DFT results

scalar-relativistic Hartree-Fock predicts that an isolated neutral K–Sn atom pair (lowest state found, impact parameter b = 0, vs. E<sub>cm</sub>) (remark: not checked against measurements) has a r<sub>min</sub>(E = 1000 eV) of 0.600 Å and a r<sub>min</sub>(E = 3000 eV) of 0.4057 Å.
ωB97M-V//ωB97X-D3(BJ) gives the gas-phase dissociation SnCl2(OH)2⁺ → SnCl2(OH) + OH⁺ (remark: not checked against measurements) an energy change on dissociation at 0 K of 5.72 eV.
r2SCAN meta-GGA predicts that an extra cobalt atom in porous organosilicate glass (SiCOH) with a 2:3 methyl-to-Si ratio (q = -1, average of the lowest-energy sites of the cells) (remark: this method missed its lab check; the glass is a bond-switching model) has a shortest interatomic distance from Co of 1.68 Å.
r²SCAN on HSE06 geometries predicts that the H<sub>i</sub>-V<sub>Sr</sub> complex in tetragonal TiSrO<sub>3</sub> (charge 0, spin 1/2, about C1 symmetry, nucleus: O with 2 Ti at 1.88 to 1.98 Å and 3 Sr at 2.70 to 2.78 Å, 2.76 Å from the atom with the most spin) (remark: this charge is never the stable one; some of the distortion may be the host's own; in a test radical the isotropic part was over 25% off the all-electron value) has an a<sub>iso</sub>(¹⁷O) of -8.95 MHz and a uniaxial hyperfine constant b of the oxygen-17 nucleus (A∥ = a + 2b) of -9.33 MHz.
transition-state theory on optB88-vdW//r²SCAN+rVV10 predicts that methoxo(methyl)bis(methylcyclopentadienyl)hafnium adsorbed on a full inhibitor layer of aniline (bound by aniline → C6H6N* + ½ H2; 5.4 per nm²), less one molecule per cell, on pristine Cu(111) (1.48 nm² periodic slab, gas held at 10 Pa) (remark: not checked against measurements; with estimated vibrations) has a log₁₀ of the equilibrium fractional surface coverage of the undissociated molecule at 250 °C, reactions excluded of -7.7.
a collision-limit estimate on CCSD(T)//PBE0-D3(BJ) gives the gas-phase reaction [ZnH(NMe2)]2 → 2 ZnH(NMe2) (remark: not checked against measurements) a log10 of the upper-bound first-order rate constant (s⁻¹) in the high-pressure limit at 200 °C of 1.2, a log10 of the upper-bound first-order rate constant (s⁻¹) in the high-pressure limit at 300 °C of 4.3 and a log10 of the upper-bound first-order rate constant (s⁻¹) in the high-pressure limit at 400 °C of 6.3.
DFT (PBEsol) predicts that Ru on Ni(100) in pseudomorphic registry (remark: the same calculation in r2SCAN+rVV10 missed its lab check on wetting) has a layer 1 addition energy per atom, relative to the equilibrium bulk metal (negative: wets) of 0.58 eV, a change in surface energy on adding the first monolayer, relative to the bulk metal of 1.54 J m-2 and an E<sub>b</sub> per atom at 1 ML vs. free atoms (positive = bound) of 7.19 eV.
transition-state theory on r²SCAN+rVV10 gives the reaction O-H* + Mo(MeCp)(CO)2(NO) → O-Mo(CO)2(NO)* + MeCpH (Mo(MeCp)(CO)2(NO) = dicarbonyl(methylcyclopentadienyl)(nitrosyl)molybdenum) at a full inhibitor layer of acetic acid (bound by AcOH + OH* → C2H3O2* + H2O; 5.4 per nm²), less one molecule per cell, on amorphous Al2O3 with 7.2 OH per nm² (1.11 nm² cell, gas at 10 Pa) (remark: not checked against measurements; a higher saddle may lie on the way; an unconfirmed saddle; one patch of a glass that a learned potential made; the reference layer relaxed to a lower form; the slab has a lower form; with estimated vibrations) a log10(r<sub>net</sub> / s⁻¹) per site at 150 °C, competing reactions neglected of -25.1, a log10(r<sub>net</sub> / s⁻¹) per site at 250 °C, competing reactions neglected of -20.7 and a log10(r<sub>net</sub> / s⁻¹) per site at 350 °C, competing reactions neglected of -17.8.
RPBE//rev-vdW-DF2 predicts that the reaction Rh(acac)(cod)* → Rh(cyclo[CCH2CH2CHCHCH2CH2CH])(acac)* + H* on Rh(211) (acac: acetylacetonate, cod: 1,5-cyclooctadiene) has a forward barrier E<sub>a</sub>,fwd, referenced to the adsorbed reactant of 0.17 eV and an apparent activation energy relative to the gas-phase reactant of 0.27 eV.
r²SCAN ΔSCF predicts that an O atom (of a hydroxyl; neighbours In at 2.20 Å (which has 4 O), In at 2.24 Å (6 O), In at 2.27 Å (5 O); H at 1.007 Å; 1.01 Å from the defect) at interstitial H (charge -1; as a hydroxyl; nearest metals Zn at 2.3 Å, In at 2.5 Å, In at 2.6 Å, In at 2.8 Å and In at 2.8 Å) in non-crystalline In-Zn oxide of metal composition In:Zn = 1:1 (remark: a learned potential made the glass; metals trap two of the electrons, and in HSE06 such forms are almost never as stable as charge +1; includes a lasting rearrangement of the glass; without the cell's charged background, about 0.2 eV higher per unit of positive charge) has an O 1s core-level binding energy shift relative to the O average in the defect-free film of 1.09 eV.
rev-vdW-DF2 gives an ordered monolayer of the carboxylic acid C7H6O2 (R-COOH → RCOO* + H*, R = phenyl, H* on a surface anion) on bare monoclinic HfO2(-111) (2.29 molecules per nm², 1 per cell) (remark: this kind of calculation missed its lab check; such tilts were far too large) an inclination of the molecular tails to the surface normal of 14 °.
r2SCAN meta-GGA predicts that N on O's site in amorphous InGaZnO4 (cooled at 270 K/ps) (charge 0, with N bonded to Ga at 1.88 Å, Zn at 2.06 Å, In at 2.14 Å, Zn at 2.15 Å) (remark: a learned potential made the glass) has a q<sub>Bader</sub> of that N of -1.25 e.
B3LYP-D4/C-PCM gives the aqueous cleavage of the Si-N bond of Si(NH2)3-NH2 (a cluster model of silicon nitride) by NH2O⁻ (3 further explicit waters, etchant at 1 mol/L, associative path) (remark: this method missed its lab check; ωB97M-V's Si-N barriers are far below those from measured etch rates) a ΔG at 25 °C from the lower to the upper of the two points defining the ωB97M-V barrier of 65.3 kJ mol⁻¹.
r2SCAN meta-GGA gives Ir on Zr's site in monoclinic ZrO2 (P21/c) (in its lowest form at each charge) (remark: the spin is unsure; the supercell may bias an open shell's anisotropy; not checked against measurements) a rate of change of the formation energy with equibiaxial tensile strain in (001), charge +1, Fermi level at the top of the valence band of 143 meV/% and a dE^f/dε under [100] uniaxial tension, charge state +1, E<sub>F</sub> = E<sub>V</sub> of 38 meV/%.
B2GP-PLYP-D3(BJ)//ωB97X-D3(BJ) predicts that dissociative electron capture by gaseous WOCl to give WCl⁻ and atomic oxygen (remark: not checked against measurements) has a thermochemical threshold at 0 K of 6.23 eV.
r²SCAN+rVV10//rev-vdW-DF2 predicts that CH<sub>3</sub>NH* dissociation to CH<sub>2</sub>NH* + H* at the (321) surface of molybdenum (remark: not checked against measurements) has a ΔE<sub>rxn</sub> (species adsorbed separately) of -0.34 eV.
B2GP-PLYP-D3(BJ)//ωB97X-D3(BJ) predicts that gaseous TaO(NH2)3 (name: triamidooxotantalum) (remark: not checked against measurements; the ion is at best metastable; a dipole-bound anion wouldn't show in this basis) has an adiabatic electron affinity (AEA) of -0.42 eV.
rev-vdW-DF2//r²SCAN+rVV10 predicts that atomic Cl adsorbed on 4H-SiC(0001), with one H on each top Si atom (coverage of 1.02 nm⁻²) (remark: not checked against measurements; at best metastable, as a reacted form is lower in r2SCAN+rVV10; a bond of the surface opens) has an adsorption energy E<sub>ads</sub> (negative = exothermic) of -0.02 eV and an adsorption energy referenced to half a gas-phase Cl<sub>2</sub> molecule of 1.40 eV.
ωB97M(2)//PBE0-D3(BJ) gives the gas-phase reaction ZrF4(PH3) → ZrF4 + PH3 (remark: not checked against measurements) a bond-breaking enthalpy at 298 K of 38.2 kJ mol⁻¹.
HSE06 ΔSCF on r²SCAN+rVV10 geometries gives a Si atom (in C2H7OSi; bonded to O and 2 C, and to O of the surface) of the adsorbed product of the step O-SiMe2(NMe2)* + H2O → O-SiMe2(OH)* + HNMe2 (earlier: SiMe2(NMe2)2 binds at O-H and loses NMe2 as HNMe2) on α-cristobalite SiO<sub>2</sub>(101) surface with 4.9 single silanol groups per nm² (surface coverage 0.61 nm⁻²) (remark: not checked against measurements; the product may have lower forms) a Si 2p3/2 CLS w.r.t. Si coordinated to 2 N and 2 C in the free Me2Si(NMe2)2 molecule of 1.31 eV.
r²SCAN + transition-state theory gives H_i defect in amorphous In-Ga-Zn oxide, cation ratio In:Ga:Zn = 1:3:6 (154-atom supercell, sample 6) (remark: a learned potential made the glass; the activation energy is too high, to judge by measurements) an activation energy of diffusion for the defect in the +1 charge state, 100–400 °C of 0.87 eV and an Arrhenius pre-exponential of the diffusivity as log10(D<sub>0</sub> in cm²/s), q = +1, T = 100–400 °C of -1.7.
transition-state theory on optB88-vdW//r²SCAN+rVV10 predicts that HfCl4 adsorbed on a full inhibitor layer of hexafluoroacetylacetone (enol) (bound by Hhfac → C5HO2F6* + ½ H2; 2.0 per nm²), less one molecule per cell, on pristine W(110) (1.48 nm² of surface per supercell) (remark: not checked against measurements; with estimated vibrations) has a molecular desorption activation energy from the local Arrhenius slope at 250 °C of 1.99 eV, a 150 °C rate constant for desorption as the intact molecule, as log10(k/s⁻¹) of -5.4, a 250 °C rate constant for desorption as the intact molecule, as log10(k/s⁻¹) of -0.8 and a 350 °C rate constant for desorption as the intact molecule, as log10(k/s⁻¹) of 2.2.
ωB97X-D3(BJ) gives gaseous InCl2I (name: dichloroiodoindium) a center–ligand internuclear distance R(In–Cl) of 2.292 Å, an In–I distance of 2.578 Å, a ∠Cl–In–Cl of 116 ° and a θ_Cl-In-I of 122 °.
r2SCAN meta-GGA predicts that monoclinic (P21/c) Hf<sub>0.5</sub>Zr<sub>0.5</sub>O<sub>2</sub> with Gd on 6.25% and Ge on 3.12% of cation sites and compensating vacancies on 1.56% of O sites (zero pressure, one Zr<sub>15</sub>Hf<sub>14</sub>Gd<sub>2</sub>GeO<sub>63</sub> SQS) (remark: not checked against measurements) has a pseudocubic short-axis length of 5.170 Å, a length of the middle pseudocubic axis of 5.216 Å and a longest pseudocubic axis of 5.334 Å.
PBE0-D3(BJ)//ωB97X-D3(BJ) gives the gas-phase dissociative electron attachment e⁻ + GeH2(SMe2) → GeH2⁻ + Me2S (remark: not checked against measurements) a thermochemical threshold at 0 K of -0.06 eV.
DFT (PBEsol) gives substitutional S on Rh sites at the RhAl(110)/O-terminated α-quartz SiO<sub>2</sub>(0001) coincidence interface (1 solute per 1.25 nm², 10:6 surface unit cell match, twist angle 0°, SiO<sub>2</sub> strain 0.9% and -1.1%) (remark: the same calculation in r2SCAN missed its lab check; an idealized interface, with no sites tried inside the SiO2; the partner has distorted; the fracture surfaces are metastable; the conductor would break within itself first; the bare oxygen-rich face may have a lower form) a solute-induced change in the work of separation per solute atom in the Rice-Wang model, solute on the RhAl side after fracture (negative = embrittling) of -0.79 eV.
HSE06 hybrid DFT predicts that Cd-doped tetragonal (P42/nmc) Hf<sub>0.5</sub>Zr<sub>0.5</sub>O<sub>2</sub> with Cd on 9.38% of cation sites and compensating vacancies on 4.69% of O sites (zero pressure, one Zr<sub>15</sub>Hf<sub>14</sub>Cd<sub>3</sub>O<sub>61</sub> SQS) (remark: the same calculation in r2SCAN+rVV10 missed its lab check; the tetragonal cell is distorted, and is tetragonal only on average; the cell is held, and may deform if free) has an orientationally averaged static dielectric constant, clamped cell of 30.3, a minimum principal static dielectric constant (clamped, constant strain) of 24.1, an intermediate principal clamped static permittivity ε^S of 30.6 and a highest principal static relative permittivity at constant strain of 36.3.
r2SCAN meta-GGA gives vacancy-compensated Pb-doped Pca2₁ ZrO<sub>2</sub>, Pb on 3.12% of cation sites and vacancies on 1.56% of O sites (zero pressure, one Zr<sub>31</sub>PbO<sub>63</sub> SQS) an orientationally averaged static dielectric constant, clamped cell of 26.3, a static dielectric tensor component ε<sub>11</sub> at fixed strain, with 1 along the long axis a of 22.5, an ε<sub>22</sub>(0), electronic plus ionic, at fixed strain of 27.7 and a clamped static relative permittivity along the polar axis c of 28.8.
PW6B95-D3(BJ)//ωB97X-D3(BJ) gives the gas-phase reaction HfCpCl3 + cyclo[OSiH2OSiH2OSiH2] → Hf(OSiH2OSiH2OSiH2Cl)CpCl2 (second reactant: a molecular model of a siloxane ring of three Si; surface modeled: silica) (remark: not checked against measurements) an activation enthalpy at 298 K relative to the separated reactants on the singlet surface of 43.3 kJ mol⁻¹.
scalar-relativistic PBE0 predicts that an isolated neutral Tc–I atom pair (zero of energy at infinitely separated atoms, lowest electronic state obtained) (remark: not checked against measurements) has an interaction energy at a separation of 2.4 Å of -2.764 eV.
harmonic transition-state theory on RPBE//rev-vdW-DF2 gives SiSiSi* dissociation to Si<sub>2</sub>* + Si* at the (111) surface of iridium (remark: an adsorbate's atoms are at most weakly bonded to each other; the barrier may be too low, as DFT didn't follow the whole path; a reactant or product has no intact minimum) a log10(k<sub>f</sub>/s⁻¹) at 200 °C of 8.6, a log10(k<sub>f</sub>/s⁻¹) at 300 °C of 9.3 and a log10(k<sub>f</sub>/s⁻¹) at 400 °C of 9.8.
r²SCAN+rVV10 gives the etch step HCl(g) → Cl (on 1 Si) + H (on 1 N) (HCl splitting its H-Cl bond, starting over Si and N) on unpassivated β-Si<sub>3</sub>N<sub>4</sub> (10-10) surface (simulation box with 1.32 nm² in-plane area) (remark: so low a frequency is only rough) a lower bound on the imaginary frequency of the transition state of 39 cm-1.